Calculated properties

- (001)-oriented La2Zn2SbAsO2 surface (space group P4mm), outermost layer half a layer of Sb, subsurface La, from the bulk band edges: hybrid DFT (HSE06) ionization energy 5.2 eV
- (001)-oriented m-ZrO2 surface, outermost layer O, subsurface O and Zr, from the bulk band edges: hybrid DFT (HSE06) ionization energy 8.2 eV
- (010)-oriented Na2H4Te2O7 surface (space group P-1), outermost layer H, subsurface H, O, HO and H, from the bulk band edges: DFT (r2SCAN) ionization energy 5.2 eV
- (10-10)-oriented KNaThF6 surface (space group P-3), outermost layer half a layer of Na, subsurface F, from the bulk band edges: hybrid DFT (HSE06) ionization energy 9.0 eV
- (100)-oriented SrYScTe4 surface (space group P2/m), outermost layer half a layer of Sc, subsurface Te, from the bulk band edges: hybrid DFT (HSE06) ionization energy 4.2 eV
- (110)-oriented zircon-type YAsO4 surface (space group I4_1/amd), outermost layer 2 O, subsurface YAs, from the bulk band edges: DFT (r2SCAN) ionization energy 8.4 eV
- (010)-oriented NaBr·2H2O surface (space group P2_1/c), outermost layer H, subsurface O, from the bulk band edges: r²SCAN+rVV10 ionization energy 6.8 eV
- (110)-oriented CaTiO3 surface (space group Cmcm), outermost layer 2 O, subsurface O, from the bulk band edges: DFT (r2SCAN) ionization energy 6.6 eV
- (001)-oriented LuRu3O9 surface (space group P2_1/m), outermost layer O, subsurface 2 Ru, from the bulk band edges: hybrid DFT (HSE06) ionization energy 6.4 eV
- kalininite (ZnCr2S4), (100) facet, outermost layer half a layer of Zn, subsurface 2 S, from the bulk band edges: DFT (r2SCAN) ionization energy 6.2 eV
- (20-1)-oriented BeSnAsP surface (space group Cc), outermost layer As, subsurface Be, from the bulk band edges: hybrid DFT (HSE06) ionization energy 5.2 eV
- (102)-oriented tetragonal Ba2YCu3O6 surface (space group P4/mmm), outermost layer O (out of CuO2), subsurface Y, from the bulk band edges: DFT (r2SCAN) ionization energy 4.4 eV
- (101)-oriented AgAlTeSe surface (space group I2_12_12_1), outermost layer Te, subsurface Al, from the bulk band edges: r²SCAN+rVV10 ionization energy 5.8 eV
- (001)-oriented alpha-YSF surface, outermost layer S, subsurface Y, from the bulk band edges: DFT (r2SCAN) ionization energy 6.9 eV
- (20-1)-oriented Cu2TiS3 surface (space group C2/m), outermost layer S, subsurface S and Ti, from the bulk band edges: DFT (r2SCAN) ionization energy 5.4 eV
- (10-1)-oriented Sr6Bi2PN surface (space group P2_1/c), outermost layer Sr, subsurface Sr and Sr, from the bulk band edges: r²SCAN+rVV10 ionization energy 2.3 eV